First-principles data

## VInHg2As4 (space group I-4), on the lattice of Cd2InVAs4
PBEsol results
electronic DOS in a window of about ±0.2 eV centered on the Fermi energy: 0.285 states/eV per atom

## SnGaAg6 (space group Pmm2), +3% biaxial strain in the (001) plane
PBEsol results
electronic DOS in a window of about ±0.2 eV centered on the Fermi energy: 0.288 states/eV per atom
average in-plane stress (tensile positive): 3.490 GPa